{"compound": "ThNiCd", "space_group": "Cmcm", "method": "r²SCAN", "4d-projected electron count per Cd site in the occupied bands": 9.9, "centre of gravity of the occupied Cd 4d states with respect to the Fermi energy [eV]": -9.18}
{"compound": "Nb2SeS3", "space_group": "P3m1", "method": "r²SCAN+rVV10", "4d-projected electron count per Nb site in the occupied bands": 4.0, "4p-projected electron count per Se site in the occupied bands": 4.3, "centre of gravity of the occupied Se 4p states with respect to the Fermi energy [eV]": -2.88, "3p-projected electron count per S site in the occupied bands": 4.4, "centre of gravity of the occupied S 3p states with respect to the Fermi energy [eV]": -3.28}
{"compound": "Sc3Ga5O12", "space_group": "Ia-3d", "method": "r²SCAN", "3d-projected electron count per Sc site in the occupied bands": 1.1, "mean energy of the filled scandium 3d states measured from the valence band edge [eV]": -2.32, "4s-projected electron count per Ga site in the occupied bands": 0.5, "mean energy of the filled gallium 4s states measured from the valence band edge [eV]": -5.29, "4p-projected electron count per Ga site in the occupied bands": 0.7, "mean energy of the filled gallium 4p states measured from the valence band edge [eV]": -3.25}
{"compound": "Pd7AuAs2", "space_group": "I4/mmm", "method": "r²SCAN", "4p-projected electron count per As site in the occupied bands": 3.4, "centre of gravity of the occupied As 4p states with respect to the Fermi energy [eV]": -5.18}
{"compound": "Zr2Fe2Ge2C", "space_group": "C2/m", "method": "r²SCAN", "4d-projected electron count per Zr site in the occupied bands": 3.1, "centre of gravity of the occupied Zr 4d states with respect to the Fermi energy [eV]": -2.91, "3d-projected electron count per Fe site in the occupied bands": 6.7, "centre of gravity of the occupied Fe 3d states with respect to the Fermi energy [eV]": -3.20, "4s-projected electron count per Ge site in the occupied bands": 1.3, "centre of gravity of the occupied Ge 4s states with respect to the Fermi energy [eV]": -9.86}
{"compound": "RbLi2(IO3)3", "space_group": "P21/c", "method": "r²SCAN", "4p-projected electron count per Rb site in the occupied bands": 6.0, "mean energy of the filled rubidium 4p states measured from the valence band edge [eV]": -8.09, "5p-projected electron count per I site in the occupied bands": 2.3, "mean energy of the filled iodine 5p states measured from the valence band edge [eV]": -4.69, "2p-projected electron count per O site in the occupied bands": 5.0, "mean energy of the filled oxygen 2p states measured from the valence band edge [eV]": -1.91}
{"compound": "CrSeS", "space_group": "P-3m1", "method": "r²SCAN+rVV10", "3d-projected electron count per Cr site in the occupied bands": 5.0, "mean energy of the filled chromium 3d states measured from the valence band edge [eV]": -2.30, "4p-projected electron count per Se site in the occupied bands": 4.3, "mean energy of the filled selenium 4p states measured from the valence band edge [eV]": -3.09, "3p-projected electron count per S site in the occupied bands": 4.4, "mean energy of the filled sulfur 3p states measured from the valence band edge [eV]": -3.12}
{"compound": "CaMgIn", "space_group": "Pnma", "method": "r²SCAN", "5s-projected electron count per In site in the occupied bands": 1.6, "centre of gravity of the occupied In 5s states with respect to the Fermi energy [eV]": -5.48, "5p-projected electron count per In site in the occupied bands": 3.6, "centre of gravity of the occupied In 5p states with respect to the Fermi energy [eV]": -1.49}
{"compound": "BaAg2TiF8", "space_group": "P2/m", "method": "r²SCAN", "4d-projected electron count per Ag site in the occupied bands": 9.9, "mean energy of the filled silver 4d states measured from the valence band edge [eV]": -1.06, "5p-projected electron count per Ba site in the occupied bands": 5.9, "mean energy of the filled barium 5p states measured from the valence band edge [eV]": -10.93, "3d-projected electron count per Ti site in the occupied bands": 1.7, "mean energy of the filled titanium 3d states measured from the valence band edge [eV]": -5.65}
{"compound": "Li9Ge4", "space_group": "Cmcm", "method": "r²SCAN", "4s-projected electron count per Ge site in the occupied bands": 1.5, "centre of gravity of the occupied Ge 4s states with respect to the Fermi energy [eV]": -8.34, "4p-projected electron count per Ge site in the occupied bands": 3.7, "centre of gravity of the occupied Ge 4p states with respect to the Fermi energy [eV]": -2.21}
{"compound": "Na2GeP2", "space_group": "Ibam", "method": "r²SCAN", "4s-projected electron count per Ge site in the occupied bands": 1.3, "mean energy of the filled germanium 4s states measured from the valence band edge [eV]": -9.41, "4p-projected electron count per Ge site in the occupied bands": 2.5, "3p-projected electron count per P site in the occupied bands": 4.1, "mean energy of the filled phosphorus 3p states measured from the valence band edge [eV]": -1.99}
{"compound": "La2MgPd3Ge4", "space_group": "P-4m2", "method": "r²SCAN", "5d-projected electron count per La site in the occupied bands": 2.1, "centre of gravity of the occupied La 5d states with respect to the Fermi energy [eV]": -2.40, "4f-projected electron count per La site in the occupied bands": 0.2, "centre of gravity of the occupied La 4f states with respect to the Fermi energy [eV]": -1.67, "4d-projected electron count per Pd site in the occupied bands": 9.2, "centre of gravity of the occupied Pd 4d states with respect to the Fermi energy [eV]": -3.54}
{"compound": "Ta3WMo2", "space_group": "P4/mmm", "method": "r²SCAN", "5d-projected electron count per Ta site in the occupied bands": 3.9, "centre of gravity of the occupied Ta 5d states with respect to the Fermi energy [eV]": -2.05, "5d-projected electron count per W site in the occupied bands": 5.0, "centre of gravity of the occupied W 5d states with respect to the Fermi energy [eV]": -2.05, "4d-projected electron count per Mo site in the occupied bands": 5.3, "centre of gravity of the occupied Mo 4d states with respect to the Fermi energy [eV]": -1.93}
{"compound": "Nb6SnBi", "space_group": "Pm-3", "method": "r²SCAN", "4d-projected electron count per Nb site in the occupied bands": 4.3, "centre of gravity of the occupied Nb 4d states with respect to the Fermi energy [eV]": -1.69, "5s-projected electron count per Sn site in the occupied bands": 1.2, "centre of gravity of the occupied Sn 5s states with respect to the Fermi energy [eV]": -8.26, "5p-projected electron count per Sn site in the occupied bands": 2.8, "centre of gravity of the occupied Sn 5p states with respect to the Fermi energy [eV]": -3.05}
{"compound": "Hg2TlBr", "space_group": "Cmcm", "method": "r²SCAN+rVV10", "5d-projected electron count per Hg site in the occupied bands": 10, "centre of gravity of the occupied Hg 5d states with respect to the Fermi energy [eV]": -6.96, "6s-projected electron count per Tl site in the occupied bands": 1.9, "centre of gravity of the occupied Tl 6s states with respect to the Fermi energy [eV]": -5.17, "6p-projected electron count per Tl site in the occupied bands": 1.1, "4p-projected electron count per Br site in the occupied bands": 5.4}
{"compound": "HfIrAl", "space_group": "Pnma", "method": "r²SCAN", "5d-projected electron count per Hf site in the occupied bands": 2.9, "centre of gravity of the occupied Hf 5d states with respect to the Fermi energy [eV]": -3.09, "5d-projected electron count per Ir site in the occupied bands": 8.1, "centre of gravity of the occupied Ir 5d states with respect to the Fermi energy [eV]": -3.49, "3p-projected electron count per Al site in the occupied bands": 2.3, "centre of gravity of the occupied Al 3p states with respect to the Fermi energy [eV]": -3.81}
{"compound": "KYP4O12", "space_group": "C2/c", "method": "r²SCAN", "3p-projected electron count per K site in the occupied bands": 6.0, "mean energy of the filled potassium 3p states measured from the valence band edge [eV]": -11.09, "4d-projected electron count per Y site in the occupied bands": 1.1, "mean energy of the filled yttrium 4d states measured from the valence band edge [eV]": -3.64, "3p-projected electron count per P site in the occupied bands": 1.1, "mean energy of the filled phosphorus 3p states measured from the valence band edge [eV]": -5.77}
{"compound": "V2FeGa", "space_group": "F-43m", "method": "r²SCAN", "3d-projected electron count per V site in the occupied bands": 4.0, "centre of gravity of the occupied V 3d states with respect to the Fermi energy [eV]": -1.76, "3d-projected electron count per Fe site in the occupied bands": 6.8, "centre of gravity of the occupied Fe 3d states with respect to the Fermi energy [eV]": -2.41, "4s-projected electron count per Ga site in the occupied bands": 1.2, "centre of gravity of the occupied Ga 4s states with respect to the Fermi energy [eV]": -7.57}
{"compound": "Ra2CeIrO6", "space_group": "Fm-3m", "method": "r²SCAN", "5d-projected electron count per Ce site in the occupied bands": 1.7, "centre of gravity of the occupied Ce 5d states with respect to the Fermi energy [eV]": -4.25, "4f-projected electron count per Ce site in the occupied bands": 1.0, "centre of gravity of the occupied Ce 4f states with respect to the Fermi energy [eV]": -2.32, "5d-projected electron count per Ir site in the occupied bands": 6.6, "centre of gravity of the occupied Ir 5d states with respect to the Fermi energy [eV]": -3.50}
{"compound": "La3Cu4Ge2", "space_group": "C2/m", "method": "r²SCAN", "5d-projected electron count per La site in the occupied bands": 2.1, "centre of gravity of the occupied La 5d states with respect to the Fermi energy [eV]": -2.32, "4f-projected electron count per La site in the occupied bands": 0.2, "centre of gravity of the occupied La 4f states with respect to the Fermi energy [eV]": -1.60, "3d-projected electron count per Cu site in the occupied bands": 9.7, "centre of gravity of the occupied Cu 3d states with respect to the Fermi energy [eV]": -3.11}
{"compound": "MnPtCuZn", "space_group": "F-43m", "method": "r²SCAN", "3d-projected electron count per Mn site in the occupied bands": 5.6, "centre of gravity of the occupied Mn 3d states with respect to the Fermi energy [eV]": -3.45, "5d-projected electron count per Pt site in the occupied bands": 9.3, "centre of gravity of the occupied Pt 5d states with respect to the Fermi energy [eV]": -3.62, "3d-projected electron count per Cu site in the occupied bands": 9.8, "centre of gravity of the occupied Cu 3d states with respect to the Fermi energy [eV]": -2.95}
{"compound": "La2Pt4Zn3In", "space_group": "P-4m2", "method": "r²SCAN", "5d-projected electron count per La site in the occupied bands": 2.1, "centre of gravity of the occupied La 5d states with respect to the Fermi energy [eV]": -2.91, "4f-projected electron count per La site in the occupied bands": 0.2, "centre of gravity of the occupied La 4f states with respect to the Fermi energy [eV]": -2.19, "5d-projected electron count per Pt site in the occupied bands": 9.2, "centre of gravity of the occupied Pt 5d states with respect to the Fermi energy [eV]": -3.36}
{"compound": "CdZn4Se5", "space_group": "R3m", "method": "r²SCAN", "4d-projected electron count per Cd site in the occupied bands": 10, "mean energy of the filled cadmium 4d states measured from the valence band edge [eV]": -8.06, "3d-projected electron count per Zn site in the occupied bands": 10, "mean energy of the filled zinc 3d states measured from the valence band edge [eV]": -6.58, "4p-projected electron count per Se site in the occupied bands": 5.2, "mean energy of the filled selenium 4p states measured from the valence band edge [eV]": -2.55}
{"compound": "CaPdSi", "space_group": "Pnma", "method": "r²SCAN", "4d-projected electron count per Pd site in the occupied bands": 9.4, "centre of gravity of the occupied Pd 4d states with respect to the Fermi energy [eV]": -3.61, "3p-projected electron count per Si site in the occupied bands": 3.3, "centre of gravity of the occupied Si 3p states with respect to the Fermi energy [eV]": -2.68}